DFT results

Task: estimate the GW (G0W0@PBEsol) result for ZnTe (F-43m).
Answer: calculated energy gap 2.24 eV
As measured, it has a band gap of 2.26 eV (bulk).